Sr6Te3SeS2 [C2/m]
functional: r2SCAN+rVV10
electron occupation of the 3p subshell per sulfur atom: 5.4
sulfur 3p band centre (filled states only, valence band top at zero): -2.00 eV